Calculated properties

| Crystal | Symmetry | Functional | Result |
|---|---|---|---|
| C14H12BrClN2O4 | P21 | r2SCAN+rVV10 | ΔE_f -0.2 eV per atom |
| Fr2NaScF6 | Fm-3m | r2SCAN shifted to the HSE06 gap with spin–orbit coupling | n(0) 1.56; electronic dielectric constant 2.43; RI at 589 nm 1.57; V-number 77; direct optical absorption onset E_onset at 1 μm⁻¹ 8.35 eV; calculated offset of the absorption onset above the band gap 0.04 eV |
| Ag₂CaSrP₂ | No. 164 | r2SCAN meta-GGA | ratio of bulk to shear moduli (K/G) 1.67; longitudinal sound velocity v_L 4.78 km/s; transverse elastic wave velocity v_t 2.76 km/s; average sound velocity 3.07 km/s; θ_Debye 326 K; minimum phonon thermal conductivity 0.73 W m-1 K-1 |
| Sb₂O₆S | No. 18 | HSE06 hybrid DFT | calculated band gap 5.2 eV |
| RbGeI₃ | No. 62 | r2SCAN+rVV10 | electron effective mass m_e* along the b direction 0.21 m_0; electron effective mass m_e* along the a direction 0.98 m_0; electron m* (∥ c) 42 m_0 |
| Ca4Zn3F14 | P-62m | r2SCAN meta-GGA | distance to the convex hull 46 meV atom⁻¹; cohesive energy E_c 4.68 eV per atom; density 4.14 g/cc |
| PaLi₂Cs₂Se₄ | No. 12 | r2SCAN+rVV10 | ΔE_f -1.6 eV per atom |
| Zn₆Ag₆Ca | No. 71 | r2SCAN meta-GGA | Bader volume averaged over Ca sites 13.7 Å^3; Bader volume averaged over Ag sites 19.5 Å^3; Bader volume averaged over Zn sites 14.4 Å^3 |